DFT results

| Compound | Symmetry | Case | Method | Remark | Result |
|---|---|---|---|---|---|
| ZnFeSb | P4/nmm, No. 129 | - | DFT (PBEsol) | - | shear modulus (Hill average) 64.31 GPa; Young's modulus (Hill average) 163.4 GPa; elastic constant C11 210.4 GPa; elastic constant C12 56.66 GPa; elastic constant C13 77.11 GPa; elastic constant C33 230.4 GPa |
| Nb6IrSn | Pm-3, No. 200 | - | HSEsol | - | volume 17.2 Å³/atom |
| Ru3Zn | P-6m2, No. 187 | +2% biaxial strain in the (10-10) plane, other dimensions held | r2SCAN meta-GGA | without LO-TO splitting | highest zone-center phonon 257 cm-1 |
| MnAlIn | Imma | - | HSE06 hybrid DFT | not the ground state | calculated band gap 0.00 eV |